Task: estimate the LC-ωPBE-D3(BJ)/SMD//B3LYP-D4 result for Si–F bond cleavage in SiH₃-F by OH⁻ in aqueous solution (extra explicit waters: 3, etchant: 1 M, mechanism: associative) (remark: this method missed its lab check).
Answer: Gibbs free energy of the reactant complex relative to the separated reactants at 25 °C 33.1 kJ mol⁻¹, ΔG(INT) vs. separated reactants (adduct, 25 °C) -19.8 kJ mol⁻¹, Gibbs energy at 25 °C of the second transition state, where the silicon–fluorine bond breaks, referenced to infinitely separated reactants -5.4 kJ mol⁻¹ and relative free energy of the product complex (PC) at 25 °C, with the sum of the isolated reactants set to zero -32.2 kJ mol⁻¹

Q: What does PBEsol ΔSCF on r2SCAN+rVV10 geometries give for a surface Mo atom (bonded to 10 Mo, and to F and W of the adsorbate; level with the adsorbate-free surface's top heavy atom; one of 2 alike) beside the adsorbed product of the step WF6 → WF5* + F* on bare Mo(110) (coverage 0.89 per nm²) (remark: its lab check passed, but had no case like this; the product may have lower forms)?
A: The E_B(Mo 3d5/2) (E_F = 0, calibrated to one experimental line) is 227.82 eV and the E_B(Mo 3d5/2) − E_B(substrate Mo 3d5/2) is -0.08 eV.

Q: What does HSE06 on r2SCAN geometries give for a Zn atom (neighbours O at 1.94, 2.06 and 2.08 Å; H at 1.63 Å; nearest metal In at 3.13 Å; 1.63 Å from the defect) at interstitial H (charge -1; as H on metal; nearest metals Zn at 1.6 Å, In at 1.9 Å, In at 2.4 Å, In at 3.1 Å and In at 3.2 Å) in amorphous In-Ga-Zn oxide (In:Ga:Zn = 4:2:3) (remark: such values missed their lab check; a learned potential made the glass; usually not the lowest form at this charge; includes a lasting rearrangement of the glass)?
A: The electric quadrupole interaction constant C_Q(⁶⁷Zn) is -20.0 MHz and the η_Q is 0.46.

Q: What does r2SCAN-D4//ωB97X-D3(BJ) give for the gas-phase dissociative electron attachment e⁻ + SiF4(NMe3) → SiF4⁻ + NMe3 (remark: not checked against measurements)?
A: The thermochemical threshold at 0 K is 0.74 eV.

Task: estimate the PBEsol result for a supported Ni_5 cluster on bare θ-TaN(0001), Ta-terminated (no reaction with the surface) (remark: the same calculation in r2SCAN+rVV10 missed its lab check).
Answer: energy of the heaped or upright form less the flat-lying form 1.95 eV

Q: What does ωB97X-D3(BJ) give for gaseous TaO(OH)3⁻ (doublet, anion of: trihydroxooxotantalum) (remark: the ion is at best metastable)?
A: The distance from the Ta centre to the nearest ligand O atom is 1.762 Å, the longest centre–ligand distance r_max(Ta–O) is 2.004 Å, the θ_min(O–Ta–O) is 92 deg and the maximum O–Ta–O valence angle is 143 deg.

Task: estimate the PBE0-D3(BJ)//ωB97X-D3(BJ) result for gaseous Mo(C4H6) (name: (butadiene)molybdenum) (remark: not checked against measurements; a ground state's spin is unsure).
Answer: ionisation energy (vertical) 5.94 eV, adiabatic ionization energy 5.69 eV, vertical electron affinity EA_v 0.63 eV, electron affinity (adiabatic) 0.66 eV and VDE of the anion 0.76 eV

Task: estimate the RPBE//rev-vdW-DF2 result for the reaction RuCp(CO)* → Ru(CO)* + (Cp)* on Ru(0001) (remark: close to its periodic image, so may depend on the cell's size; DFT didn't follow the whole path).
Answer: E_TS − E_IS, with the adsorbed reactant as initial state 1.39 eV